Calculated properties

YbFe6Ge6 (P6/mmm, no. 191)
functional: DFT (r2SCAN)
mean Bader charge on ytterbium atoms: 1.34 e
mean Bader charge on iron atoms: 0.15 e
mean Bader charge on germanium atoms: -0.38 e